| Formula | Case | Functional | Result |
|---|---|---|---|
| gaseous WOF4(AsH3)⁺ | doublet, cation of: (arsine)tetrafluorooxotungsten | ωB97X-D3(BJ) | spin population (Hirshfeld) of the oxygen atom 0.00; lowest integrated spin density on a single F atom (Hirshfeld partitioning) 0.00; highest Hirshfeld-partitioned spin population at a single F center 0.04; Hirshfeld spin population on the arsine ligand 0.92 |
| gaseous CF3OCF3⁺ | doublet, cation of: bis(trifluoromethyl) ether | ωB97X-D3(BJ) | spin population (Hirshfeld) of the oxygen atom 0.89 |